Calculated properties

Hf4Se5S3 (Pm) (Pm order with 46% unlike pairs) was studied in RS-DDH, where its computed E$_{g}$ equals 1.1 eV.

Within DFT-r2SCAN, WTiSi2C4 (P3m1) (P3m1 order with 30% unlike pairs) is found to have an energy relative to the P3m1 ordering with 20% unlike pairs of 40.86 meV/atom.

Within SCAN+rVV10, trigonal Pt$_{2}$TiS$_{3}$Se$_{3}$ (P3m1) is found to have a DOS within ~0.2 eV of E$_{F}$ of 0.093 states/eV per atom.

Within PET-OMAD-S (machine-learned potential), Na2MgSnSSe3 (Cm) is found to have a wavenumber of the lowest-lying optical phonon at the Brillouin zone centre (negative if imaginary) of 46.44 1/cm.